First-principles data

B2GP-PLYP-D3(BJ)//ωB97X-D3(BJ) run on the gas-phase dissociation BH3(OMe2) → BH3 + Me2O (remark: not checked against measurements) finished: bond cleavage energy at 0 K = 0.73 eV
r²SCAN-D4//ωB97X-D3(BJ) run on gas-phase dissociation HfCp(NMe2) → Hf(NMe2) + Cp (remark: not checked against measurements) finished: bond cleavage energy at 0 K = 4.17 eV
B2GP-PLYP-D3(BJ)//ωB97X-D3(BJ) run on the gas-phase dissociation MoO2Cl(NMe2) → MoO2Cl + NMe2 (remark: not checked against measurements) finished: bond cleavage energy at 0 K = 3.89 eV
PBE0-D3(BJ)//ωB97X-D3(BJ) run on reaction AlHI(g) → AlH(g) + I(g) (remark: not checked against measurements) finished: bond cleavage energy at 0 K = 2.39 eV
PBE0-D3(BJ)//ωB97X-D3(BJ) run on reaction MoHCl(g) → MoCl(g) + H(g) (remark: not checked against measurements) finished: bond cleavage energy at 0 K = 2.36 eV
r²SCAN-D4//ωB97X-D3(BJ) run on the gas-phase dissociation AlH3(NHMe2) → AlH2(NHMe2) + H (remark: not checked against measurements) finished: bond cleavage energy at 0 K = 3.57 eV
PBE0-D3(BJ)//ωB97X-D3(BJ) run on dissociation of gaseous Ge(SH)3 into Ge(SH)2 and SH (remark: not checked against measurements) finished: bond cleavage energy at 0 K = 1.44 eV
PBE0-D3(BJ)//ωB97X-D3(BJ) run on gas-phase dissociation IrCp(N2) → IrCp + N2 (remark: not checked against measurements) finished: bond cleavage energy at 0 K = 1.68 eV
ωB97M-V//ωB97X-D3(BJ) run on the gas-phase dissociation Rh(SiH3)(CO)2 → Rh(CO)2 + SiH3 (remark: not checked against measurements) finished: bond cleavage energy at 0 K = 2.92 eV
ωB97M-V//ωB97X-D3(BJ) run on gas-phase dissociation Hnacnac → CH3NHC(CH2)CHC(CH3)NCH3 + H, parent molecule: N,N'-dimethyl-2,4-pentanediimine (enamine) (remark: not checked against measurements) finished: bond cleavage energy at 0 K = 3.72 eV
r²SCAN-D4//ωB97X-D3(BJ) run on dissociation of gaseous RuBr2(CO) into RuBr2 and CO (remark: not checked against measurements) finished: bond cleavage energy at 0 K = 1.79 eV
B2GP-PLYP-D3(BJ)//ωB97X-D3(BJ) run on dissociation of gaseous ZrCl3(NCO) into ZrCl3 and NCO (remark: not checked against measurements) finished: bond cleavage energy at 0 K = 5.21 eV
B2GP-PLYP-D3(BJ)//ωB97X-D3(BJ) run on dissociation of gaseous Sn(SH)4 into Sn(SH)3 and SH (remark: not checked against measurements) finished: bond cleavage energy at 0 K = 2.84 eV
PBE0-D3(BJ)//ωB97X-D3(BJ) run on the gas-phase dissociation n-C6H14 → nBu + C2H5, parent molecule: hexane (remark: not checked against measurements) finished: bond cleavage energy at 0 K = 3.58 eV
CCSD(T)//ωB97X-D3(BJ) run on reaction SiH2Br2(g) → SiH2Br(g) + Br(g) (remark: not checked against measurements) finished: bond cleavage energy at 0 K = 3.90 eV
PBE0-D3(BJ)//ωB97X-D3(BJ) run on reaction ScOF(g) → ScF(g) + O(g) (remark: not checked against measurements) finished: bond cleavage energy at 0 K = 6.63 eV
r²SCAN-D4//ωB97X-D3(BJ) run on gas-phase dissociation 4-MeOC6H4NH2 → C7H8NO (SMILES COc1ccc([NH])cc1) + H, parent molecule: 4-methoxyaniline (remark: not checked against measurements) finished: bond cleavage energy at 0 K = 3.53 eV
B2GP-PLYP-D3(BJ)//ωB97X-D3(BJ) run on the gas-phase dissociation CH3I → CH3 + I (remark: not checked against measurements) finished: bond cleavage energy at 0 K = 2.28 eV
ωB97M-V//ωB97X-D3(BJ) run on reaction SeO2Cl(g) → SeOCl(g) + O(g) (remark: not checked against measurements) finished: bond cleavage energy at 0 K = 2.29 eV
r²SCAN-D4//ωB97X-D3(BJ) run on reaction SiH2FCl(g) → SiHFCl(g) + H(g) (remark: not checked against measurements) finished: bond cleavage energy at 0 K = 3.77 eV
B2GP-PLYP-D3(BJ)//ωB97X-D3(BJ) run on reaction CHClI2(g) → CHClI(g) + I(g) (remark: not checked against measurements) finished: bond cleavage energy at 0 K = 1.89 eV
B2GP-PLYP-D3(BJ)//ωB97X-D3(BJ) run on gas-phase dissociation Ge(OEt)2 → Ge(OEt) + OEt (remark: not checked against measurements; a structure keeps a stray imaginary mode) finished: bond cleavage energy at 0 K = 3.99 eV
CCSD(T)//ωB97X-D3(BJ) run on symmetric cleavage of gas-phase CH2FCH2F to give CH2F + CH2F, parent molecule: 1,2-difluoroethane (remark: not checked against measurements) finished: bond cleavage energy at 0 K = 3.92 eV
ωB97M-V//ωB97X-D3(BJ) run on gas-phase dissociation LuMe2 → LuMe + CH3 (remark: not checked against measurements) finished: bond cleavage energy at 0 K = 2.05 eV
CCSD(T)//ωB97X-D3(BJ) run on the gas-phase dissociation YBr2(NH2) → YBr(NH2) + Br (remark: not checked against measurements) finished: bond cleavage energy at 0 K = 4.75 eV
PBE0-D3(BJ)//ωB97X-D3(BJ) run on gas-phase dissociation MoCl4(NCMe)2 → MoCl4(NCMe) + MeCN, NCMe: acetonitrile (remark: not checked against measurements) finished: bond cleavage energy at 0 K = 0.56 eV
B2GP-PLYP-D3(BJ)//ωB97X-D3(BJ) run on gas-phase dissociation As(tBu)Cl2 → AsCl2 + tBu (remark: not checked against measurements) finished: bond cleavage energy at 0 K = 2.49 eV
B2GP-PLYP-D3(BJ)//ωB97X-D3(BJ) run on dissociation of gaseous Co(CO)2(NO)(PH3) into Co(CO)2(PH3) and NO (remark: not checked against measurements; spin-contaminated) finished: bond cleavage energy at 0 K = 1.95 eV
CCSD(T)//ωB97X-D3(BJ) run on the gas-phase dissociation InHI → InH + I (remark: not checked against measurements) finished: bond cleavage energy at 0 K = 1.50 eV
CCSD(T)//ωB97X-D3(BJ) run on reaction TiI4(g) → TiI3(g) + I(g) (remark: not checked against measurements; some of this molecule's thresholds have a large triples correction) finished: bond cleavage energy at 0 K = 2.61 eV
PBE0-D3(BJ)//ωB97X-D3(BJ) run on dissociation of gaseous Rh(CO)2(NO) into Rh(CO)2 and NO (remark: not checked against measurements) finished: bond cleavage energy at 0 K = 1.87 eV
r²SCAN-D4//ωB97X-D3(BJ) run on reaction MoF2Cl4(g) → MoF2Cl3(g) + Cl(g) (remark: not checked against measurements) finished: bond cleavage energy at 0 K = 1.91 eV